DFT results

When unstrained CuZr (amorphous, metallic glass) is measured, the density is 7.33 g/cm³. Within PBE, intermetallic CuZr (space group Cm) (-1% biaxial strain in the (100) plane) is found to have a lattice constant a of 6.589 Å, a lattice constant b of 8.200 Å, a lattice constant c of 5.356 Å, a density of 7.322 g/cm³, a mean distance to the nearest neighbour of 2.640 Å and a shortest distance from Zr to its first shell of neighbours of 2.701 Å.